First-principles data

the reaction CH3C(O)2CHC(CH3)O* + O* → CH3C(O)2CHC(CH2)O* + OH* on Ru(10-15) / rev-vdW-DF2 (remark: not checked against measurements) / reaction energy with each species adsorbed separately -0.31 eV